[HSE06 ΔSCF] amorphous SiO2 on amorphous InGaZnO4 (model 2), O atom (bonded to 1 Ga at 1.84 Å and 2 In at 2.04 to 2.15 Å; 0.6 Å into the amorphous InGaZnO4 from the interface) in a stack (remark: atoms' shifts narrowly missed their lab check; one small model of the interface): O 1s XPS peak shift towards higher binding energy from the average position inside the amorphous InGaZnO4 = 0.06 eV